Computed values

DFT (PBE) gives B substituting for C (site 1 of 5) in SnSi4C5 (P3m1) (5% B) a lattice constant a of 3.200 Å, a lattice constant c of 13.24 Å, a mean distance from the doped site to its 4 nearest neighbours of 1.973 Å and a change in volume per atom of 1.007 %.
DFT (PBE) predicts that a (11-20) surface slab of ScInN₂ (around 7 Å in thickness) has a lattice constant a of 5.552 Å, a lattice constant b of 6.168 Å, a mean distance to the nearest neighbour of 2.069 Å and a height between the outermost atoms of 5.453 Å.
DFT (PBEsol) gives Zn substituting for Al (site 2 of 2) in D022 NbAl3 (I4/mmm) (1 in 27) a lattice constant a of 3.816 Å, a lattice constant c of 8.590 Å, a mean distance from the doped site to its 12 nearest neighbours of 2.799 Å and a change in volume per atom of -0.157 %.
DFT (PBEsol) gives a mercury atom occupying an aluminum lattice site (Hg_Al) (next to 3 As and 1 P) in GaAl₂P₂As (P3m1, #156) (1 in every 8 substituted) a lattice constant a of 3.903 Å, a lattice constant c of 9.741 Å, a mean distance from the doped site to its 4 nearest neighbours of 2.562 Å and a change in volume per atom of 1.328 %.
PBE+D3(BJ) predicts that V₂PAsS₆ (Cm, #8) has a lattice constant a of 5.965 Å, a lattice constant b of 10.64 Å, a lattice constant c of 6.451 Å, a density of 3.445 g/cm³, a mean distance to the nearest neighbour of 2.227 Å and a β of the conventional cell of 109.5 °.
DFT (PBEsol) gives a carbon atom occupying a nitrogen lattice site (C_N) in InYAl₂N₄ (P-42m, #111) (25% C substitution) a lattice constant a of 4.727 Å, a lattice constant c of 4.902 Å, a mean distance from the doped site to its 4 nearest neighbours of 2.127 Å and a change in volume per atom of 2.889 %.
PBE+D3(BJ) gives WMoS₂Se₂ (P-6m2, #187) a lattice constant a of 3.213 Å and a lattice constant c of 12.40 Å.
r2SCAN meta-GGA predicts that AuZnGa (P31m, #157) has a lattice constant a of 7.246 Å and a lattice constant c of 3.299 Å.
DFT (PBE) gives WMn₂B₄ (Immm, #71) a lattice constant a of 3.015 Å, a lattice constant b of 3.090 Å, a lattice constant c of 12.84 Å, a density of 9.358 g/cm³, a mean distance to the nearest neighbour of 1.968 Å and a shortest distance between two atoms of 1.794 Å.
DFT (PBE) gives Ga₅AlN₄P₂ (P3m1, #156) a lattice constant a of 3.412 Å and a lattice constant c of 17.06 Å.
DFT (PBEsol) predicts that Y substituting for Sc in ScAlO3 perovskite (Pnma) (1 in 8) has a lattice constant a of 5.246 Å, a lattice constant b of 7.229 Å, a lattice constant c of 4.957 Å, a mean distance from the doped site to its 8 nearest neighbours of 2.342 Å and a change in volume per atom of 1.301 %.
r2SCAN meta-GGA gives Sc₄YN₅ (C2/m, #12) a lattice constant a of 10.75 Å, a lattice constant b of 3.240 Å and a lattice constant c of 7.952 Å.
DFT (PBEsol) gives face-centered cubic Li a lattice constant a of 4.308 Å, a density of 0.577 g/cm³, a mean distance to the nearest neighbour of 3.046 Å and a mean distance from Li to its 12 nearest neighbours of 3.046 Å. As measured, it has a = 4.379 Å (fcc, 79 K) and a density of 0.5445 g/cm³ (ccp, 78 K).
DFT (PBE) predicts that CaTiO₃ (Imma, #74) has a lattice constant a of 5.474 Å, a lattice constant b of 7.671 Å, a lattice constant c of 5.472 Å, a density of 3.929 g/cm³, a mean distance to the nearest neighbour of 2.043 Å and a mean distance from Ti to its 6 nearest neighbours of 1.969 Å. In the lab, CaTiO3 (perovskite, Pnma) shows a density of 4.03 g/cm³ (293 K).
DFT (PBEsol) gives Y₂O₃ (P-42₁c, #114) a lattice constant a of 7.729 Å, a lattice constant c of 5.871 Å, a density of 4.276 g/cm³, a mean distance to the nearest neighbour of 2.154 Å and a shortest distance between two atoms of 2.149 Å. Experiment gives Y2O3 (cubic, Ia-3) a density of 5.03 g/cm³ (X-ray density).
DFT (PBE) gives SiC (P6₃/mmc, #194) a lattice constant a of 2.872 Å and a lattice constant c of 4.755 Å.